Simulation summary

Task: estimate the LDA result for Cu2AsCl in P-6m2.
Answer: electronic density of states near the Fermi level (within about 0.4 eV) 0.280 states/eV per atom

Task: estimate the PBEsol result for Na2Mn3NbO8 in R-3m (remark: not the ground state).
Answer: electronic density of states near the Fermi level (within about 0.4 eV) 0.495 states/eV per atom, spin polarisation near the Fermi level 70.98 % and largest single-site spin moment (m$_{max}$) 3.215 μB

Q: What does PBEsol give for WNbRh$_3$Al$_7$ in P312 (remark: doubtful)?
A: The electronic density of states near the Fermi level (within about 0.4 eV) is 0.676 states/eV per atom.

Q: What does PBEsol give for Na$_2$Mn$_3$P$_2$Cl$_2$ in C2/c?
A: The electronic density of states near the Fermi level (within about 0.4 eV) is 0.403 states/eV per atom, the spin polarisation near the Fermi level is -19.86 % and the largest single-site spin moment (m$_{max}$) is 3.085 μB.

Q: What does PBEsol give for Sr$_3$CuFe$_2$O$_6$ in P4/mmm?
A: The electronic density of states near the Fermi level (within about 0.4 eV) is 0.428 states/eV per atom, the spin polarisation near the Fermi level is -65.04 % and the largest single-site spin moment (m$_{max}$) is 2.818 μB.

Q: What does optB88-vdW give for WZrS$_2$Se$_2$ in Pm?
A: The electronic density of states near the Fermi level (within about 0.4 eV) is 0.538 states/eV per atom.

Q: What does r2SCAN give for NbWV$_2$O$_8$ in Cmm2 (ferromagnetic)?
A: The electronic density of states near the Fermi level (within about 0.4 eV) is 0.272 states/eV per atom, the spin polarisation near the Fermi level is 29.35 % and the largest single-site spin moment (m$_{max}$) is 1.682 μB.

Q: What does revPBE give for W$_8$CoCuSi$_2$ in P422?
A: The electronic density of states near the Fermi level (within about 0.4 eV) is 0.563 states/eV per atom, the spin polarisation near the Fermi level is 2.48 % and the largest single-site spin moment (m$_{max}$) is 0.375 μB.

Q: What does WC give for Hf$_5$ZrN$_6$ in C2/m?
A: The electronic density of states near the Fermi level (within about 0.4 eV) is 0.297 states/eV per atom.

Q: What does PBEsol give for Co$_4$Ni$_4$Si$_3$Ge in Pm (uniaxial strain ε = +2% along [010])?
A: The electronic density of states near the Fermi level (within about 0.4 eV) is 0.793 states/eV per atom.

Q: What does PBEsol give for WMo$_3$N$_4$ in P6$_3$mc?
A: The electronic density of states near the Fermi level (within about 0.4 eV) is 0.400 states/eV per atom.

Q: What does SCAN give for TaMoPt2Se8 in P-6m2?
A: The electronic density of states near the Fermi level (within about 0.4 eV) is 0.504 states/eV per atom.